TaN (tantalum nitride) (Fm-3m, no. 225), random distribution of H on the N sublattice, c = 12.0/100 per lattice site, or 24% relative to N sites only
functional: PBEsol
remark: the perfect host distorts too
typical H–H nearest-neighbor distance: 2.98 Å
typical nearest-neighbor distance from H to N: 3.03 Å
typical nearest-neighbor distance from H to Ta: 2.04 Å
typical N–N nearest-neighbor distance: 2.95 Å
typical nearest-neighbor distance from N to Ta: 2.16 Å
typical Ta–Ta nearest-neighbor distance: 2.91 Å

TiSi2 (Fddd), randomly placed interstitial H atoms, 2.9 per 100 lattice sites
functional: PBEsol
typical H–H nearest-neighbor distance: 4.79 Å
typical nearest-neighbor distance from H to Ti: 1.82 Å
typical nearest-neighbor distance from H to Si: 1.79 Å
typical Ti–Ti nearest-neighbor distance: 3.18 Å
typical nearest-neighbor distance from Ti to Si: 2.53 Å
typical Si–Si nearest-neighbor distance: 2.51 Å

ZrN (zirconium nitride) (Fm-3m, no. 225), random distribution of H on the N sublattice, c = 12.0/100 per lattice site, or 24% relative to N sites only
functional: PBEsol
typical H–H nearest-neighbor distance: 3.21 Å
typical nearest-neighbor distance from H to N: 3.19 Å
typical nearest-neighbor distance from H to Zr: 2.25 Å
typical N–N nearest-neighbor distance: 3.19 Å
typical nearest-neighbor distance from N to Zr: 2.23 Å
typical Zr–Zr nearest-neighbor distance: 3.14 Å

Al3Sc (scandium trialuminide) (Pm-3m, no. 221), H atoms dispersed at random in the lattice interstices, concentration of 2.9 per 100 lattice sites, starting from the MLIP-selected site
functional: PBEsol
remark: the interstitials may not be on their most stable site
typical H–H nearest-neighbor distance: 5.89 Å
typical nearest-neighbor distance from H to Sc: 1.91 Å
typical nearest-neighbor distance from H to Al: 1.84 Å
typical Sc–Sc nearest-neighbor distance: 4.07 Å
typical nearest-neighbor distance from Sc to Al: 2.87 Å
typical Al–Al nearest-neighbor distance: 2.85 Å

Cu (copper) (Fm-3m, no. 225), H atoms dispersed at random in the lattice interstices, concentration of 12.0 per 100 host sites
functional: PBEsol
typical H–H nearest-neighbor distance: 2.58 Å
typical nearest-neighbor distance from H to Cu: 1.81 Å
typical Cu–Cu nearest-neighbor distance: 2.50 Å

Al (aluminum) (Fm-3m, no. 225), H atoms dispersed at random in the lattice interstices, concentration of 12.0 per 100 host sites
functional: PBEsol
typical H–H nearest-neighbor distance: 3.08 Å
typical nearest-neighbor distance from H to Al: 1.86 Å
typical Al–Al nearest-neighbor distance: 2.78 Å

CoSi2 (cobalt disilicide) (Fm-3m, no. 225), H atoms dispersed at random in the lattice interstices, concentration of 5.8 per 100 host sites
functional: PBEsol
typical H–H nearest-neighbor distance: 3.38 Å
typical nearest-neighbor distance from H to Co: 1.47 Å
typical nearest-neighbor distance from H to Si: 1.95 Å
typical Co–Co nearest-neighbor distance: 3.71 Å
typical nearest-neighbor distance from Co to Si: 2.29 Å
typical Si–Si nearest-neighbor distance: 2.61 Å